α-cristobalite SiO2(101) with single silanols (one OH per surface Si) at 4.9 per nm², reaction O-AlMe(OiPr)* + H2O + H2O → O-Al(OH)(OiPr)* + CH4 + H2O (co-reactant's ligand exchange; following O-H* + AlMe2(OiPr) → O-AlMe(OiPr)* + CH4; the grafted Al is bonded to one O and one OH of the surface), A = 1.63 nm² per surface cell / HSE06-D3(BJ)//r2SCAN+rVV10 (remark: r2SCAN+rVV10 missed its lab check on barriers) / ΔE‡ (from the adsorbed state) 1.19 eV / transition-state energy relative to the separated reactants -0.37 eV / energy barrier of the reverse surface reaction, from adsorbed products 1.67 eV
Si(110) surface with its remaining dangling bonds terminated by H, reaction SiH2Cl* + H* → SiH2* + HCl(g) (elimination from an adsorbed fragment; the group's Cl leaves with the other site's H, and its Si atom bonds to that site) at two bonded surface atoms (Si-SiH2Cl and Si-H), A = 1.25 nm² per surface cell / rev-vdW-DF2//r2SCAN+rVV10 (remark: not checked against measurements; a lower path may exist) / activation energy 2.69 eV / energy barrier of the reverse surface reaction, from adsorbed products 0.49 eV
NH2/NH-terminated β-Si3N4(0001) (6.0 and 6.0 nm⁻², respectively), reaction N-H* + SiH2(NEt2)2 → N-SiH(NEt2)2* + H2 (first ligand exchange), in-plane supercell area of 1.50 nm² / r2SCAN+rVV10 (remark: this method missed its lab check on barriers) / intrinsic activation energy (adsorbed state to transition state) 1.42 eV / transition-state energy relative to the separated reactants 0.70 eV / reverse energy barrier from the product state before desorption 1.72 eV / overall barrier E_b (biggest climb from any state to a downstream state, up to and including desorption) 1.42 eV
clean silicon (001) surface with a 2×1 reconstruction, reaction Si3H8(g) → SiH(SiH3)2* + H* (dissociative adsorption) at neighbouring atoms of two dimers in one row (bare Ge and bare Ge), A = 2.36 nm² per surface cell / r2SCAN+rVV10 (remark: this method missed its lab check on barriers; a state with two lone dangling bonds may have a lower, spin-polarized form) / ΔE‡ (from the adsorbed state) 0.54 eV / transition-state energy relative to the separated reactants -0.17 eV / E_a,rev 1.79 eV / overall energy barrier (largest rise from any state to a later one) 0.54 eV